DFT results

- Fe_3 cluster on β-Si3N4(10-10) with 4.5 NH2 and 4.5 NH groups per nm², minimum-energy configuration found, non-reacted with the surface: r2SCAN+rVV10 (remark: this method missed its lab check; may include a change of the surface itself; an atom lies within the surface; rests on an intact structure that is metastable against reacting with the surface) detachment energy of one atom to an isolated adatom 1.99 eV